Simulation summary

a regular Si atom (as a self-trapping site) near the interface of HfO2/nitrided SiO2 on Si(001) (SiO₂ on the top face of Si(001), site bonded to 4 O in the amorphous SiO₂, 2.3 Å from interface 1) was studied in TASK (remark: one site in one model; shallow levels aren't counted), where its q for all E_F within the Si band gap equals 0.00 e.

Within DFT-HSE06, interstitial O near the Si(001)/SiO₂ interface (1.3 Å into the Si from interface 1, bonded to 2 Si at charge 0) (remark: one site in one model; shallow levels aren't counted; the defect moves or rebonds away from this site) is found to have a q for all E_F within the Si band gap of 0.00 e.